Calculated properties

- molybdenum nitride MoN (P31c), substitutional sodium on the molybdenum site (site 1 of 2), site fraction 1/16: HSE06 substitution energy 1.7 eV